First-principles data

DFT (r2SCAN) predicts that ZrB in R-3m has a Drude plasma frequency of 3.8 eV, an rms Fermi velocity √⟨v_F²⟩ of 0.50 ×10⁶ m/s, a sum of the spin-up and spin-down DOS at the Fermi energy of 0.30 per eV per atom, a λ_ep of 0.21, a transport e-ph coupling strength (λ_tr) of 0.24 and an energy below which phonons contribute 50% of the transport coupling constant λ_tr of 24 meV.

PBEsol with spin–orbit coupling predicts that WNiP2 in P63/mmc has a Drude plasma frequency of 3.5 eV, an rms Fermi velocity √⟨v_F²⟩ of 0.50 ×10⁶ m/s, a sum of the spin-up and spin-down DOS at the Fermi energy of 0.25 per eV per atom, a λ_ep of 0.30, a transport e-ph coupling strength (λ_tr) of 0.29 and an energy below which phonons contribute 50% of the transport coupling constant λ_tr of 14 meV.

PBEsol with spin–orbit coupling gives LaPtGe in I4₁md a Drude plasma frequency of 2.9 eV, an rms Fermi velocity √⟨v_F²⟩ of 0.35 ×10⁶ m/s, a logarithmic average phonon frequency ω_log of 8.8 meV, an Allen–Dynes root-mean-square phonon frequency ω_2 of 11 meV, an EPC constant λ × second moment of the phonon energy ⟨ω²⟩ of 100 meV² and a phonon energy at which the cumulative electron-phonon coupling λ(ω) reaches half its total of 8.3 meV.

DFT (r2SCAN) gives Ti2GeSi in Amm2 a Drude plasma frequency of 2.6 eV, an rms Fermi velocity √⟨v_F²⟩ of 0.37 ×10⁶ m/s, a sum of the spin-up and spin-down DOS at the Fermi energy of 0.28 per eV per atom, a λ_ep of 0.15, a transport e-ph coupling strength (λ_tr) of 0.16 and an energy below which phonons contribute 50% of the transport coupling constant λ_tr of 27 meV.

DFT (r2SCAN) gives SrPdIn in Pnma a Drude plasma frequency of 3.8 eV, an rms Fermi velocity √⟨v_F²⟩ of 0.55 ×10⁶ m/s, a logarithmic average phonon frequency ω_log of 9.6 meV, an Allen–Dynes root-mean-square phonon frequency ω_2 of 11 meV, an EPC constant λ × second moment of the phonon energy ⟨ω²⟩ of 38 meV² and a phonon energy at which the cumulative electron-phonon coupling λ(ω) reaches half its total of 10 meV.

DFT (r2SCAN) predicts that TaRu₃ in Pm3̄m has a Drude plasma frequency of 8.0 eV, an rms Fermi velocity √⟨v_F²⟩ of 0.61 ×10⁶ m/s, a logarithmic average phonon frequency ω_log of 16 meV, an Allen–Dynes root-mean-square phonon frequency ω_2 of 18 meV, an EPC constant λ × second moment of the phonon energy ⟨ω²⟩ of 250 meV² and a phonon energy at which the cumulative electron-phonon coupling λ(ω) reaches half its total of 17 meV.

DFT (r2SCAN) predicts that V₂Mo₅ in C2/m has a Drude plasma frequency of 7.1 eV, an rms Fermi velocity √⟨v_F²⟩ of 0.74 ×10⁶ m/s, a sum of the spin-up and spin-down DOS at the Fermi energy of 0.52 per eV per atom, a λ_ep of 0.27, a transport e-ph coupling strength (λ_tr) of 0.27 and an energy below which phonons contribute 50% of the transport coupling constant λ_tr of 28 meV.

DFT (r2SCAN) gives YIrAl₅ in P4/mmm a Drude plasma frequency of 4.7 eV, an rms Fermi velocity √⟨v_F²⟩ of 0.81 ×10⁶ m/s, a logarithmic average phonon frequency ω_log of 21 meV, an Allen–Dynes root-mean-square phonon frequency ω_2 of 26 meV, an EPC constant λ × second moment of the phonon energy ⟨ω²⟩ of 170 meV² and a phonon energy at which the cumulative electron-phonon coupling λ(ω) reaches half its total of 22 meV.